Relaxed structures from a DFT study of these cases:
- interstitial N in Ni5Al3 (Cmmm)
- off-center N on Al's site in Ni5Al3 (Cmmm)
- the rearranged defect that began as N on Al's site in Ni5Al3 (Cmmm)
- interstitial N next to a vacancy of Ni in Ni5Al3 (Cmmm)
- off-center N on Ni's site in Ni5Al3 (Cmmm)

They can include metastable forms and reference structures, such as a clean host or a free molecule. Learned potentials proposed many of the starting structures, and made any amorphous part.

A periodic cell (Al72NNi119), relaxed in r2SCAN:
192
Lattice="0 -7.413 -11.1975 0 -7.413 11.1975 -13.1223 -7.413 0" pbc="T T T"
Ni -1.732 -7.422 -9.354
Al -9.865 -12.706 -9.348
Ni -8.028 -11.108 -9.335
Ni -5.089 -11.118 -9.33
Al -3.264 -9.476 -9.334
N -11.476 -15.557 -8.523
Al -10.006 -14.794 -7.578
Ni -12.967 -14.833 -7.458
Ni -8.26 -12.993 -7.491
Ni -9.827 -11.085 -7.455
Al -6.575 -11.132 -7.468
Ni -3.263 -11.107 -7.467
Ni -4.917 -9.268 -7.471
Ni -1.581 -9.249 -7.495
Al -3.255 -7.415 -7.486
Ni -11.475 -12.832 -7.404
Ni -8.434 -14.828 -5.672
Al -13.097 -13.181 -5.591
Al -6.584 -13.199 -5.618
Al -9.851 -12.755 -5.59
Al -3.298 -12.764 -5.596
Ni -11.655 -11.069 -5.567
Ni -8.028 -11.126 -5.6
Ni -5.096 -11.117 -5.608
Ni -1.498 -11.135 -5.578
Al -9.829 -9.469 -5.591
Al -3.269 -9.472 -5.615
Al -6.555 -9.051 -5.602
Ni -4.738 -7.412 -5.616
Ni -1.789 -7.403 -5.616
Ni -11.283 -14.834 -5.536
Al -0.041 -9.071 -5.539
Ni -11.473 -16.678 -3.728
Ni -8.188 -16.687 -3.73
Al -9.8 -14.825 -3.723
Ni -6.576 -14.826 -3.741
Ni -11.476 -12.98 -3.727
Ni -8.195 -12.966 -3.738
Ni -4.937 -12.973 -3.735
Ni -1.661 -12.977 -3.727
Ni -9.838 -11.117 -3.733
Al -6.557 -11.114 -3.733
Ni -3.3 -11.12 -3.729
Al -0.019 -11.128 -3.72
Ni -11.478 -9.252 -3.724
Ni -8.193 -9.265 -3.729
Ni -4.922 -9.26 -3.735
Ni -1.662 -9.27 -3.721
Ni -6.561 -7.415 -3.728
Al -3.277 -7.41 -3.746
Ni -0.005 -7.413 -3.726
Ni -4.92 -5.565 -3.737
Ni -1.644 -5.56 -3.74
Al -0.011 -3.707 -3.734
Ni -11.649 -18.499 -1.889
Al -9.827 -16.883 -1.87
Al -6.556 -16.468 -1.865
Ni -11.305 -14.828 -1.874
Ni -8.358 -14.823 -1.856
Ni -4.754 -14.824 -1.859
Al -6.562 -13.178 -1.862
Al -0.003 -13.171 -1.881
Al -9.829 -12.761 -1.864
Al -3.29 -12.76 -1.858
Ni -11.65 -11.159 -1.905
Ni -8.03 -11.109 -1.86
Ni -5.106 -11.113 -1.854
Ni -1.484 -11.116 -1.862
Al -9.831 -9.479 -1.879
Al -3.293 -9.48 -1.863
Al -0.005 -9.046 -1.872
Ni -4.746 -7.414 -1.871
Ni -1.823 -7.413 -1.869
Al -6.567 -5.783 -1.854
Al -0.005 -5.78 -1.872
Al -3.283 -5.346 -1.869
Ni -1.473 -3.71 -1.866
Al -0.013 -1.649 -1.891
Al -6.583 -9.041 -1.843
Ni -8.405 -7.408 -1.809
Ni -11.482 -20.306 -0.054
Ni -11.48 -9.337 -0.124
Ni -9.834 -18.505 -0.018
Ni -11.484 -16.671 -0.005
Ni -8.186 -16.674 0.001
Ni -4.923 -16.679 0.003
Al -9.836 -14.829 -0.001
Ni -6.554 -14.821 0.003
Al -3.266 -14.825 0.004
Ni -11.481 -12.995 -0.011
Ni -8.198 -12.967 0.007
Ni -4.928 -12.966 0.009
Ni -1.612 -12.976 0.004
Al -13.109 -11.134 -0.013
Ni -9.854 -11.128 0.008
Al -6.586 -11.095 0.013
Ni -3.276 -11.128 0.005
Al -0.007 -11.101 -0.01
Ni -4.913 -9.267 0.004
Ni -1.651 -9.264 -0.003
Ni -8.281 -9.228 0.042
Ni -6.552 -7.411 0.007
Al -3.284 -7.409 0.001
Ni -0.007 -7.416 -0.004
Ni -8.236 -5.577 0.014
Ni -4.911 -5.555 0.003
Ni -1.643 -5.558 -0.005
Al -6.566 -3.719 0.002
Ni -3.269 -3.693 0.002
Ni -1.6 -1.841 0.006
Al -10.006 -7.392 0.09
Al -13 -20.636 1.841
Al -12.962 -8.994 1.807
Ni -11.666 -18.515 1.864
Al -9.842 -16.889 1.865
Al -6.554 -16.465 1.867
Ni -11.309 -14.829 1.866
Ni -8.368 -14.827 1.867
Ni -4.743 -14.822 1.864
Al -6.567 -13.175 1.865
Al -9.841 -12.771 1.868
Al -3.258 -12.771 1.865
Ni -11.679 -11.188 1.877
Ni -8.074 -11.092 1.866
Ni -5.086 -11.121 1.866
Ni -1.457 -11.129 1.861
Al -3.275 -9.486 1.868
Al -9.983 -9.44 1.889
Al -6.563 -9.051 1.862
Al -0.007 -9.046 1.865
Ni -8.366 -7.404 1.855
Ni -4.752 -7.409 1.864
Ni -1.822 -7.416 1.868
Al -6.563 -5.764 1.866
Al -0.014 -5.79 1.866
Al -3.264 -5.331 1.865
Ni -1.438 -3.684 1.856
Ni -11.486 -16.671 3.737
Ni -8.187 -16.669 3.732
Al -9.837 -14.829 3.736
Ni -6.55 -14.823 3.728
Ni -11.48 -12.99 3.744
Ni -8.193 -12.978 3.731
Ni -4.922 -12.968 3.72
Ni -1.571 -13.009 3.711
Ni -9.831 -11.138 3.738
Al -6.585 -11.106 3.718
Ni -3.256 -11.139 3.725
Al -0.017 -11.096 3.738
Ni -4.922 -9.278 3.728
Ni -1.647 -9.259 3.734
Ni -8.251 -9.231 3.691
Ni -6.556 -7.409 3.719
Al -3.298 -7.42 3.732
Ni -0.004 -7.414 3.738
Ni -4.911 -5.552 3.727
Ni -1.662 -5.579 3.742
Al -0.045 -3.764 3.758
Ni -11.548 -9.472 3.964
Ni -11.304 -14.828 5.61
Ni -8.364 -14.826 5.601
Al -6.555 -13.189 5.596
Al -9.825 -12.769 5.606
Al -3.272 -12.761 5.58
Ni -8.016 -11.122 5.598
Ni -5.101 -11.123 5.582
Ni -1.47 -11.122 5.598
Al -9.813 -9.496 5.624
Al -3.289 -9.489 5.594
Al -6.586 -9.041 5.581
Al -0.008 -9.042 5.608
Ni -4.76 -7.417 5.597
Ni -1.831 -7.419 5.602
Al -0.012 -5.793 5.615
Ni -11.652 -11.184 5.66
Al -9.82 -14.824 7.476
Ni -11.48 -12.986 7.475
Ni -8.19 -12.975 7.474
Ni -9.832 -11.129 7.476
Al -6.55 -11.124 7.464
Ni -3.288 -11.122 7.462
Ni -4.929 -9.267 7.46
Ni -1.657 -9.268 7.462
Al -3.3 -7.415 7.465
Ni -0.012 -7.413 7.469
Ni -11.314 -14.82 9.32
Al -9.841 -12.76 9.33
Ni -8.023 -11.127 9.332
Ni -5.091 -11.121 9.336
Al -3.276 -9.476 9.34
Ni -1.826 -7.407 9.314
Ni -13.085 -14.812 11.133
